{"formula": "quartz (silicon dioxide)", "sg": "P3_221", "case": "Nb_Si, charge -1, spin 1, about C2 symmetry, nucleus: Nb with 4 O at 1.97 to 2.02 Å, part of the defect and with the most spin", "xc": "PBEsol on HSE06 geometries", "remark": "not checked against measurements", "quadrupole coupling eQVzz/h of ⁹³Nb [MHz]": -73.8}